DFT results

Calculations on Be2LaYO5 [Cc, #9] with PBEsol yield a unit-cell edge length a of 7.402 Å, a b-axis length of 7.192 Å, a lattice parameter c of 7.242 Å, a calculated density of 5.613 g/cm³, a mean nearest-neighbour distance of 1.774 Å and a β angle of the conventional unit cell of 90.25 °.
Calculations on the (010) surface of Nb2AsP [Imm2] (3.4 Å film) with PW91 yield an electron affinity of 4.85 eV.
Calculations on a (001) slab of Ta [Im-3m, #229] (13.1 Å film) with PBE yield a work function Φ of 3.81 eV. Experimentally, it has a work function of 4.15 eV (single crystal, (001) face).
Calculations on a (10-10) slab of wurtzite BP [P6_3mc, #186] (8.3 Å film) with PBE+D3(BJ) yield an ionization energy of 5.12 eV.